Computed values

Q: What does RPBE-D3//r2SCAN+rVV10 give for iPrOH adsorbed on hydroxylated wurtzite ZnO(10-10), with 3.0 terminal OH, 3.0 bridging OH and 3.0 H2O per nm² (molecular adsorbate, areal density 0.75 nm⁻²) (remark: not checked against measurements)?
A: The adsorption energy, defined as E(adsorbate/surface) − E(surface) − E(free adsorbate) is -0.71 eV.

Q: What does RPA@PBEsol//r2SCAN+rVV10 give for NH3(ads) on freestanding ML-WS2 (molecular adsorbate, areal density 0.72 nm⁻²) (remark: not checked against measurements)?
A: The adsorption energy, defined as E(adsorbate/surface) − E(surface) − E(free adsorbate) is -0.10 eV.

Task: estimate the ωB97M-V//r2SCAN+rVV10 result for CH3/Si(100)-(2×1)-H (one H bonded to each dimer atom) (molecular adsorbate, areal density 0.85 nm⁻²) (remark: not checked against measurements; at best metastable, as a reacted form is lower in r2SCAN+rVV10; a bond of the surface opens).
Answer: adsorption energy, defined as E(adsorbate/surface) − E(surface) − E(free adsorbate) -1.12 eV

Task: estimate the HSE06-D3//r2SCAN+rVV10 result for SiF4 on an unpassivated Si0.5Ge0.5(100) film surface, buckled dimers, primitive (2×2) reconstruction (molecular adsorbate, areal density 0.82 nm⁻²) (remark: the same calculation in r2SCAN+rVV10 missed its lab check; one random arrangement of the alloy; at best metastable, as a reacted form is lower in r2SCAN+rVV10).
Answer: adsorption energy, defined as E(adsorbate/surface) − E(surface) − E(free adsorbate) -0.37 eV

Q: What does RPBE//rev-vdW-DF2 give for MoF5 adsorbed on the silicon-terminated (112) face of tetragonal MoSi2 already covered with 9.7 fluorine atoms per square nanometer (supercell area of 1.24 nm²) (remark: the same calculation in rev-vdW-DF2 missed its lab check on clean surfaces; the surface itself rearranges; the layer rearranges into a higher form than its reference, and a lower one may exist; an adsorbed state may be short-lived; it may split as it lands; may include a further rebuilding of the surface)?
A: The energy of adsorption (negative = exothermic) is 1.27 eV and the ΔΔE_ads vs. clean surface (positive = weaker binding) is 3.00 eV.

Q: What does r2SCAN+rVV10 give for AlCl3 adsorbed on hydroxylated m-HfO2(001), 7.6 bridging OH nm⁻² (molecular adsorbate, areal density 0.95 nm⁻²) (remark: not checked against measurements; counts from the monomer, though the vapour can be largely dimers; at best metastable, as a reacted form is lower in r2SCAN+rVV10)?
A: The adsorption energy, defined as E(adsorbate/surface) − E(surface) − E(free adsorbate) is -2.82 eV.

Task: estimate the RPA@PBEsol//r2SCAN+rVV10 result for WF6 adsorbed on fluorinated α-Al2O3(0001), with 15.3 bridging F per nm² (coverage 0.73 per nm², intact) (remark: not checked against measurements).
Answer: adsorption energy, defined as E(adsorbate/surface) − E(surface) − E(free adsorbate) -0.18 eV

Q: What does rev-vdW-DF2//r2SCAN+rVV10 give for Si(nPr)Cl3 adsorbed on bare α-MoO3(010) (coverage 0.77 per nm², intact) (remark: not checked against measurements)?
A: The adsorption energy, defined as E(adsorbate/surface) − E(surface) − E(free adsorbate) is -0.34 eV.

Q: What does rev-vdW-DF2 give for the Mo2N(001) slab (β phase, Mo/N termination) with N2 adsorbed (remark: this method missed its lab check)?
A: The energy of adsorption (negative = exothermic) is -1.45 eV and the formation energy w.r.t. NH3(g) + H2(g) is 0.24 eV.

Task: estimate the optB88-vdW//rev-vdW-DF2 result for Mo((CH3)3CN)2(N(CH3)2)2 adsorbed on Mo(110) precovered with 9.1 NH per nm² (supercell area of 1.75 nm²) (remark: the same calculation in rev-vdW-DF2 missed its lab check on clean surfaces; it may split as it lands).
Answer: energy of adsorption (negative = exothermic) -1.37 eV

Q: What does r2SCAN+rVV10 give for NH2/H(1 ML, fcc)/Ru(0001) (molecular adsorbate, areal density 0.99 nm⁻²) (remark: not checked against measurements; at best metastable, as a reacted form is lower in r2SCAN+rVV10; a bond of the surface opens)?
A: The adsorption energy, defined as E(adsorbate/surface) − E(surface) − E(free adsorbate) is -2.07 eV.

Task: estimate the RPA@PBEsol//r2SCAN+rVV10 result for AlMe2Cl adsorbed on hydroxylated β-Ga2O3(010), with 5.8 terminal OH and 5.8 bridging OH per nm² (coverage 0.73 per nm², intact) (remark: not checked against measurements; counts from the monomer, though the vapour can be largely dimers).
Answer: adsorption energy, defined as E(adsorbate/surface) − E(surface) − E(free adsorbate) -1.78 eV

Q: What does RPBE-D3//r2SCAN+rVV10 give for Si(OEt)4 adsorbed on α-quartz SiO2(0001) with 9.7 geminal silanols per nm² (molecular adsorbate, areal density 0.70 nm⁻²) (remark: the same calculation in r2SCAN+rVV10 missed its lab check)?
A: The adsorption energy, defined as E(adsorbate/surface) − E(surface) − E(free adsorbate) is -0.70 eV.

Q: What does rev-vdW-DF2 give for ring fragment cyclo[CH2CH2CH2CHCH] adsorbed on the Si-terminated NbSi2(10-12) facet (remark: this method missed its lab check)?
A: The energy of adsorption (negative = exothermic) is -1.10 eV and the formation energy w.r.t. CH4(g) + H2(g) is 3.71 eV.

Q: What does ωB97M-V//r2SCAN+rVV10 give for aniline adsorbed on amorphous Si2N2O with 1.7 NH2, 3.4 OH and 3.4 NH per nm² (molecular adsorbate, areal density 0.85 nm⁻²) (remark: not checked against measurements; one small patch, and a learned potential made the glass; the surface is metastable, as it has a lower form)?
A: The adsorption energy, defined as E(adsorbate/surface) − E(surface) − E(free adsorbate) is -0.78 eV.

Q: What does HSE06-D3//r2SCAN+rVV10 give for trisilylamine adsorbed on hydroxylated bixbyite Y2O3(111), with 3.1 bridging OH per nm² (coverage 0.52 per nm², intact) (remark: not checked against measurements)?
A: The adsorption energy, defined as E(adsorbate/surface) − E(surface) − E(free adsorbate) is -2.37 eV.

Task: estimate the rev-vdW-DF2 result for the PH3 adsorbate on Rh(211) (remark: this method missed its lab check).
Answer: energy of adsorption (negative = exothermic) -1.72 eV

Q: What does RPBE//rev-vdW-DF2 give for adsorbed F atom on B-precovered Ir(211), B precoverage 16.4 × 10¹⁴ cm⁻² (supercell area of 1.09 nm²) (remark: the same calculation in rev-vdW-DF2 missed its lab check on clean surfaces)?
A: The energy of adsorption (negative = exothermic) is -5.04 eV and the ΔΔE_ads vs. clean surface (positive = weaker binding) is -1.25 eV.

Task: estimate the r2SCAN+rVV10 result for Si2H6 adsorbed at the bare (-111) face of monoclinic ZrO2 (molecular adsorbate, areal density 0.75 nm⁻²) (remark: not checked against measurements; at best metastable, as a reacted form is lower in r2SCAN+rVV10).
Answer: adsorption energy, defined as E(adsorbate/surface) − E(surface) − E(free adsorbate) -1.01 eV

Task: estimate the ωB97M-V//r2SCAN+rVV10 result for SiBr4/hydroxylated anatase TiO2(001), terminal OH density 4.7 nm⁻² (molecular adsorbate, areal density 0.78 nm⁻²) (remark: not checked against measurements; the real surface's reconstruction is left out).
Answer: adsorption energy, defined as E(adsorbate/surface) − E(surface) − E(free adsorbate) -0.67 eV

Task: estimate the HSE06-D3//r2SCAN+rVV10 result for SiH2Cl2 on unpassivated GaN(10-10) (molecular adsorbate, areal density 1.01 nm⁻²) (remark: not checked against measurements; at best metastable, as a reacted form is lower in r2SCAN+rVV10).
Answer: adsorption energy, defined as E(adsorbate/surface) − E(surface) − E(free adsorbate) -0.86 eV

Task: estimate the RPBE result for H atom adsorbed on the clean Cu(100) surface (surface concentration 0.99E14 cm-2) (remark: the same calculation in r2SCAN+rVV10 missed its lab check).
Answer: adsorption energy, defined as E(adsorbate/surface) − E(surface) − E(free adsorbate) -2.28 eV and Ead referenced to 0.5 H2 0.01 eV

Q: What does ωB97M-V//r2SCAN+rVV10 give for SiH4 adsorption on the bare tetragonal-phase SrTiO3(001) slab, TiO2 termination (molecular adsorbate, areal density 0.83 nm⁻²) (remark: not checked against measurements; the real surface's reconstruction is left out)?
A: The adsorption energy, defined as E(adsorbate/surface) − E(surface) − E(free adsorbate) is -1.47 eV.

Q: What does RPBE-D3//r2SCAN+rVV10 give for atomic O adsorbed on a free monolayer of h-BN (surface concentration 0.74E14 cm-2) (remark: not checked against measurements)?
A: The adsorption energy, defined as E(adsorbate/surface) − E(surface) − E(free adsorbate) is -1.62 eV and the Ead referenced to 0.5 O2 is 1.28 eV.

Task: estimate the vdW-DF2 result for Ta(NtBu)(NEt2)3 adsorbed on W(110), with half a layer of O in threefold hollows (2×1) (coverage 0.59 per nm², intact) (remark: not checked against measurements).
Answer: adsorption energy, defined as E(adsorbate/surface) − E(surface) − E(free adsorbate) -0.52 eV

Task: estimate the r2SCAN+rVV10 result for EtI adsorbed on amorphous Si3N4 with 4.3 NH2 and 4.3 NH per nm² (molecular adsorbate, areal density 0.86 nm⁻²) (remark: not checked against measurements; one small patch, and a learned potential made the glass; the surface is metastable, as it has a lower form).
Answer: adsorption energy, defined as E(adsorbate/surface) − E(surface) − E(free adsorbate) -0.56 eV

Task: estimate the r2SCAN+rVV10//rev-vdW-DF2 result for the Al(C2H5)2(acac) fragment on mixed-terminated (Al/Rh) RhAl(110) (acac: acetylacetonate) (remark: the same calculation in rev-vdW-DF2 missed its lab check).
Answer: energy of adsorption (negative = exothermic) -1.99 eV and E_f (vs. Al(s), CH4(g), H2O(g), H2(g)) 5.16 eV

Q: What does r2SCAN+rVV10 give for amorphous InGaZnO4 bearing 6.9 OH per nm², with adsorbed RuO4 (molecular adsorbate, areal density 0.86 nm⁻²) (remark: not checked against measurements; one small patch, and a learned potential made the glass; the surface is metastable, as it has a lower form)?
A: The adsorption energy, defined as E(adsorbate/surface) − E(surface) − E(free adsorbate) is -0.92 eV.

Task: estimate the rev-vdW-DF2 result for NH3 adsorbed on Si-terminated TaSi2(10-12) (remark: this method missed its lab check).
Answer: energy of adsorption (negative = exothermic) -0.89 eV

Task: estimate the optB88-vdW//rev-vdW-DF2 result for Al(CH2CHCH2)(CH3)2 on Al/Co-terminated CoAl(110) (remark: the same calculation in rev-vdW-DF2 missed its lab check; a bond is so stretched that an adsorbate may be little more than its pieces; some starts fell apart, so it may be short-lived).
Answer: energy of adsorption (negative = exothermic) -2.57 eV and reaction energy of formation from solid aluminum, gaseous CH4 and gaseous H2 1.82 eV

Q: What does r2SCAN+rVV10 give for O2 adsorbed on bare bixbyite In2O3(111) (coverage 0.56 per nm², intact) (remark: not checked against measurements)?
A: The adsorption energy, defined as E(adsorbate/surface) − E(surface) − E(free adsorbate) is -0.27 eV.

Task: estimate the rev-vdW-DF2 result for NH3 on Ni/Si-terminated NiSi(111) (remark: this method missed its lab check).
Answer: energy of adsorption (negative = exothermic) -1.17 eV